DFT results

We ran r2SCAN+SOC on Zr5TaC2N4 (P-6m2) and found that its DOS within ~0.4 eV of E_F is 0.239 states/eV per atom.
We ran DFT (LDA) on Rb2NaP (P6_3/mmc) (+0.75% biaxial strain parallel to (0001)) and found that its volume is 31.1 Å^3/atom.
When Ba2SrMn2O8 (R-3m) (+1.5% biaxial strain parallel to (0001)) is calculated with MACE-MPA-0 (machine-learned potential), the volume is 15.8 Å^3/atom.
When Si4Ge3C (P-43m) is calculated with DFT-r2SCAN, the mass per unit volume is 3.943 g/cm^3, the average nearest-neighbor distance is 2.152 Å, the a is 5.243 Å, the mean C–neighbor distance (4 nearest neighbors) is 2.025 Å and the mean Ge–neighbor distance (4 nearest neighbors) is 2.363 Å.
We ran DFT-PBEsol on Ra3SrTe4 (Cmmm) and found that its hole conductivity effective mass (directional harmonic mean) is 0.356 m_e, its modulus of rigidity (Hill average) is 17.01 GPa, its isotropic Young's modulus in the Voigt–Reuss–Hill (VRH) scheme is 43.18 GPa, its polycrystalline Poisson's ratio ν (Hill average) is 0.270 and its isotropic aggregate V_P is 2.965 km s⁻¹.
We ran DFT-r2SCAN on Cu2ZnSiS4 (Pmn2_1) (+1.5% biaxial strain parallel to (001)) (remark: without LO-TO splitting) and found that its maximum zone-center phonon frequency (no LO-TO splitting) is 502 cm-1.
We ran DFT-PBEsol on K2InBr5 (C2) and found that its CBM effective mass is 0.51 m_e.
When Pb4Bi2O (I4/mmm) is calculated with vdW-DF-cx, the lowest ω_opt(Γ) (< 0 if imaginary) is -88.01 cm-1.